| Crystal | System | Theory | Remark | Minimum bond length d(Ga–Se) for Ga in 6-fold coordination [angstrom] | max. Ga-Se distance (Ga CN = 6) [angstrom] | Minimum bond length d(In–Se) for In in 4-fold coordination [angstrom] | max. In-Se distance (In CN = 4) [angstrom] |
|---|---|---|---|---|---|---|---|
| α-In2Se3-type monolayer of GaInSe3 (Se-Ga-Se-In-Se from the bottom) | reversed form, fourfold metal above, in the cell of the polar form with fourfold metal below | r2SCAN+rVV10 | not checked against measurements | 2.56 | 2.75 | 2.51 | 2.61 |